Sn4Te5 (P-3m1) by DFT-HSE06 → electronic DOS in a window of about ±0.4 eV centered on the Fermi energy 0.400 states/eV per atom
LaNb2Ni9 (C2/m), neutral Ni vacancy (10-fold site), 36-atom cell by DFT-HSE06 → electronic DOS in a window of about ±0.4 eV centered on the Fermi energy 0.685 states/eV per atom
Ti₈SiC₃ (R3̄m, rhombohedral), Zr on the Ti site (3-fold site), substitution level 1/16 by DFT-r2SCAN → electronic DOS in a window of about ±0.4 eV centered on the Fermi energy 0.641 states/eV per atom
Ga₄Zn₃PtLa₂ (P4̄m2, tetragonal), neutral Zn-site vacancy (5-fold site), 40-atom simulation cell by DFT-r2SCAN → electronic DOS in a window of about ±0.4 eV centered on the Fermi energy 0.454 states/eV per atom
Ca2PdZn4Si3 (P-4m2), Na substituting for Ca, 1 in 8 by DFT-PBEsol → electronic DOS in a window of about ±0.4 eV centered on the Fermi energy 0.325 states/eV per atom
IrAl3 (P63/mmc) by optB88-vdW → electronic DOS in a window of about ±0.4 eV centered on the Fermi energy 0.219 states/eV per atom
WIrO₅ (Pm, monoclinic), N on the O site (next to 1 Ir and 1 W), substitution level 1/20 by DFT-r2SCAN → electronic DOS in a window of about ±0.4 eV centered on the Fermi energy 0.246 states/eV per atom
4H-NbSe2 (P-6m2) by rev-vdW-DF2 → electronic DOS in a window of about ±0.4 eV centered on the Fermi energy 0.745 states/eV per atom
NiRhSi₂ (P4mm, tetragonal), Sb on the Si site (next to 4 Ni, 2 Rh and 4 Si), substitution level 1/16 by AM05 → electronic DOS in a window of about ±0.4 eV centered on the Fermi energy 0.340 states/eV per atom
Ag₅Y (F4̄3m, cubic), neutral Y-site vacancy, 24-atom simulation cell by DFT-r2SCAN → electronic DOS in a window of about ±0.4 eV centered on the Fermi energy 0.453 states/eV per atom
γ-Nb₄N₃ (I4/mmm, tetragonal), Pb on the Nb site (5-fold site), 12.5% Pb doping by DFT-PBEsol → electronic DOS in a window of about ±0.4 eV centered on the Fermi energy 0.449 states/eV per atom
NbTa₄TiC₆ (P3m1, trigonal), neutral Ta-site vacancy (site 3 of 4), 48-atom simulation cell by DFT (LDA) → electronic DOS in a window of about ±0.4 eV centered on the Fermi energy 0.306 states/eV per atom